m-phase ZrO₂ (P21/c) with a titanium content of 3.12% of all cations, zero pressure, one Zr₃₁TiO₆₄ SQS by hybrid DFT (HSE06) (remark: not checked against measurements) → ε∞ (mean) 4.55
tetragonal polymorph of ZrO₂ (P42/nmc), on a (101) polar-phase template at -1% epitaxial strain, each phase in its own minimum-energy orientation by r²SCAN+rVV10 (remark: not checked against measurements) → ε∞ (mean) 5.10
monoclinic (P21/c) ZrO2 with Y on 6.25% of the cation sites, Ge on 3.12% of the cation sites and compensating vacancies on 1.56% of the O sites, stress-free, one quasi-random Zr29Y2GeO63 cell by r²SCAN+rVV10 (remark: not checked against measurements) → ε∞ (mean) 4.76
HfO₂ in the tetragonal P42/nmc structure with Co replacing 6.25% of the cations, charge-balanced by vacancies on 3.12% of the O sites, zero pressure, one Hf₃₀Co₂O₆₂ SQS by hybrid DFT (HSE06) (remark: not checked against measurements; the tetragonal cell is distorted, and is tetragonal only on average) → ε∞ (mean) 4.37
monoclinic (P21/c) ZrO2 with Sr on 6.25% of the cation sites and compensating vacancies on 3.12% of the O sites, stress-free, one quasi-random Zr30Sr2O62 cell by DFT (PBEsol) (remark: not checked against measurements) → ε∞ (mean) 5.15
monoclinic (P21/c) HfO₂ with Si on 12.5% of cation sites, the dopants filling adjacent cation planes in turn, normal to the polar phase's b axis, no external stress, supercell composition Hf₂₈Si₄O₆₄ by DFT (LDA) (remark: not checked against measurements) → ε∞ (mean) 4.82
polar orthorhombic (Pca21) ZrO₂ with Mg on 6.25% of the cation sites and compensating vacancies on 3.12% of the O sites, zero pressure, one Zr₃₀Mg₂O₆₂ SQS by r²SCAN+rVV10 (remark: not checked against measurements) → ε∞ (mean) 4.89
HfO₂ in the tetragonal P42/nmc structure with Sc replacing 12.5% of the cations, charge-balanced by vacancies on 3.12% of the O sites, in-plane lattice fixed to the polar phase's (111) plane at 0% biaxial strain, most stable orientation of this phase, one Hf₂₈Sc₄O₆₂ special quasirandom structure by DFT (PBEsol) (remark: not checked against measurements; the tetragonal cell is distorted, and is tetragonal only on average) → ε∞ (mean) 5.07
polar orthorhombic (Pca21) Hf0.5Zr0.5O2 with Al on 3.12% of the cation sites, Ga on 3.12% of the cation sites and compensating vacancies on 1.56% of the O sites, stress-free, one quasi-random Hf15Zr15AlGaO63 cell by hybrid DFT (HSE06) (remark: not checked against measurements) → ε∞ (mean) 4.47
tetragonal Hf₀.₅Zr₀.₅O₂ in P42/nmc with Al at 12.5% and Ge at 6.25% of the cation sites and O vacancies at 3.12% of the O sites for charge neutrality, zero pressure, one Hf₁₃Zr₁₃Al₄Ge₂O₆₂ SQS by hybrid DFT (HSE06) (remark: not checked against measurements; the tetragonal cell is distorted, and is tetragonal only on average) → ε∞ (mean) 4.30
tungsten-doped monoclinic HfO₂, S.G. P21/c, cation-site fractions 6.25% W and 3.12% compensating vacancies, zero pressure, one Hf₂₉W₂O₆₄ SQS by r²SCAN+rVV10 (remark: not checked against measurements) → ε∞ (mean) 4.70
tetragonal polymorph of HfO₂ (P42/nmc) with 6.25% of its cation sites taken by Gd and 6.25% by Ta, zero pressure, one Hf₂₈Gd₂Ta₂O₆₄ SQS by DFT (LDA) (remark: not checked against measurements; the tetragonal cell is distorted, and is tetragonal only on average) → ε∞ (mean) 5.24
tetragonal polymorph of HfO₂ (P42/nmc) with 12.5% of its cation sites taken by Gd and 12.5% by Nb, zero pressure, one Hf₂₄Gd₄Nb₄O₆₄ SQS by r²SCAN+rVV10 (remark: not checked against measurements; the tetragonal cell is distorted, and is tetragonal only on average) → ε∞ (mean) 4.85
tetragonal (P42/nmc) HfO2 with Ge on 25% of the cation sites, stress-free, one quasi-random Hf24Ge8O64 cell by DFT (PBEsol) (remark: not checked against measurements; the tetragonal cell is distorted, and is tetragonal only on average; the cell is held, and may deform if free) → ε∞ (mean) 4.99
tetragonal (P42/nmc) HfO2 with La on 12.5% of the cation sites and compensating vacancies on 3.12% of the O sites, clamped to the polar phase's (001) plane at -2% biaxial strain, in its own lowest orientation, one quasi-random Hf28La4O62 cell by r²SCAN+rVV10 (remark: not checked against measurements; the tetragonal cell is distorted, and is tetragonal only on average) → ε∞ (mean) 4.69
polar orthorhombic (Pca21) HfO2 with La on 12.5% of the cation sites, Ti on 6.25% of the cation sites and compensating vacancies on 3.12% of the O sites, stress-free, one quasi-random Hf26La4Ti2O62 cell by DFT (r2SCAN) (remark: not checked against measurements; the polar phase is strongly distorted) → ε∞ (mean) 4.71
monoclinic (P21/c) ZrO2 with Ga on 6.25% of the cation sites, Sc on 6.25% of the cation sites and compensating vacancies on 3.12% of the O sites, stress-free, one quasi-random Zr28Ga2Sc2O62 cell by DFT (LDA) (remark: not checked against measurements) → ε∞ (mean) 5.16
Al/Ta co-substituted HfO₂ (monoclinic, P21/c) with cation fractions of 12.5% and 12.5%, respectively, zero pressure, one Hf₂₄Al₄Ta₄O₆₄ SQS by DFT (r2SCAN) (remark: not checked against measurements) → ε∞ (mean) 4.55
tetragonal polymorph of HfO₂ (P42/nmc), on a (001) polar-phase template at +1% epitaxial strain, each phase in its own minimum-energy orientation by DFT (LDA) (remark: not checked against measurements) → ε∞ (mean) 5.17
La/Nb co-substituted HfO₂ (monoclinic, P21/c) with cation fractions of 12.5% and 12.5%, respectively, zero pressure, one Hf₂₄La₄Nb₄O₆₄ SQS by DFT (r2SCAN) (remark: not checked against measurements) → ε∞ (mean) 4.73
tetragonal (P42/nmc) HfO2 with N on 3.12% of the anion sites and compensating vacancies on 1.56% of the O sites, clamped to the polar phase's (001) plane at +2% biaxial strain, in its own lowest orientation, Hf32O61N2 cell by r²SCAN+rVV10 (remark: not checked against measurements; the tetragonal cell is distorted, and is tetragonal only on average) → ε∞ (mean) 4.76
tetragonal (P42/nmc) ZrO2 with Ti on 12.5% of the cation sites, clamped to the polar phase's (001) plane at +2% biaxial strain, in its own lowest orientation, one quasi-random Zr28Ti4O64 cell by r²SCAN+rVV10 (remark: not checked against measurements; the tetragonal cell is distorted, and is tetragonal only on average) → ε∞ (mean) 5.12
tetragonal (P42/nmc) Hf0.5Zr0.5O2 with Zn on 3.12% of the cation sites and compensating vacancies on 1.56% of the O sites, clamped to the polar phase's (111) plane at -2% biaxial strain, in its own lowest orientation, one quasi-random Zr16Hf15ZnO63 cell by r²SCAN+rVV10 (remark: not checked against measurements; the tetragonal cell is distorted, and is tetragonal only on average) → ε∞ (mean) 4.82
tetragonal polymorph of HfO₂ (P42/nmc) with 6.25% of its cation sites taken by Al and 6.25% by Ta, zero pressure, one Hf₂₈Al₂Ta₂O₆₄ SQS by hybrid DFT (HSE06) (remark: not checked against measurements; the tetragonal cell is distorted, and is tetragonal only on average) → ε∞ (mean) 4.32
HfO₂ in the tetragonal P42/nmc structure with Al replacing 6.25% of the cations, charge-balanced by vacancies on 1.56% of the O sites, in-plane lattice fixed to the polar phase's (111) plane at -1% biaxial strain, most stable orientation of this phase, one Hf₃₀Al₂O₆₃ special quasirandom structure by DFT (r2SCAN) (remark: not checked against measurements; the tetragonal cell is distorted, and is tetragonal only on average) → ε∞ (mean) 4.59
tetragonal (P42/nmc) HfO2 with Al on 6.25% of the cation sites and Ta on 6.25% of the cation sites, clamped to the polar phase's (001) plane at -2% biaxial strain, in its own lowest orientation, one quasi-random Hf28Al2Ta2O64 cell by r²SCAN+rVV10 (remark: not checked against measurements; the tetragonal cell is distorted, and is tetragonal only on average) → ε∞ (mean) 4.66
tetragonal Hf₀.₅Zr₀.₅O₂ in P42/nmc with Sc at 6.25% of the cation sites, compensating O vacancies at 1.56% and non-compensating O vacancies at 1.56% of the O sites, zero pressure, one Hf₁₅Zr₁₅Sc₂O₆₂ SQS by DFT (LDA) (remark: not checked against measurements) → ε∞ (mean) 5.63
polar orthorhombic (Pca21) ZrO2 with Sn on 18.8% of the cation sites, stress-free, one quasi-random Zr26Sn6O64 cell by r²SCAN+rVV10 (remark: not checked against measurements) → ε∞ (mean) 4.94
tetragonal Hf₀.₅Zr₀.₅O₂ in P42/nmc with La at 6.25% and Ce at 3.12% of the cation sites and O vacancies at 1.56% of the O sites for charge neutrality, zero pressure, one Zr₁₅Hf₁₄La₂CeO₆₃ SQS by DFT (PBEsol) (remark: not checked against measurements) → ε∞ (mean) 5.45
P21/c monoclinic Hf₀.₅Zr₀.₅O₂ with cation-site V (6.25%) and anion-site N (3.12%), zero pressure, one Hf₁₅Zr₁₅V₂O₆₂N₂ SQS by hybrid DFT (HSE06) (remark: not checked against measurements) → ε∞ (mean) 4.53
Hf₀.₂₅Zr₀.₇₅O₂ with the monoclinic P21/c structure, Sc acceptors on 6.25% of the cation sublattice, O-site vacancies (1.56%) providing charge compensation, zero pressure, one Zr₂₃Hf₇Sc₂O₆₃ SQS by DFT (PBEsol) (remark: not checked against measurements) → ε∞ (mean) 5.17
polar orthorhombic (Pca21) Hf0.5Zr0.5O2 with Y on 3.12% of the cation sites and H on 1.56% of the anion sites, stress-free, one quasi-random Zr16Hf15YO63H cell by DFT (LDA) (remark: not checked against measurements) → ε∞ (mean) 5.32